1. OH-terminated amorphous SiO₂ (4.1 OH nm⁻²), SiHCl3 adsorbed, supercell area of 1.45 nm²: transition-state theory on optB88-vdW//r²SCAN+rVV10 (remark: not checked against measurements; one patch of a glass that a learned potential made; the slab has a lower form) Arrhenius activation energy of molecular desorption (250 °C) 0.71 eV, log10 of the rate constant of molecular desorption in s⁻¹ (150 °C) 7.6, log10 of the rate constant of molecular desorption in s⁻¹ (250 °C) 9.2, log10 of the rate constant of molecular desorption in s⁻¹ (350 °C) 10.3, log10 of the rate constant of molecular desorption in s⁻¹ (450 °C) 11.0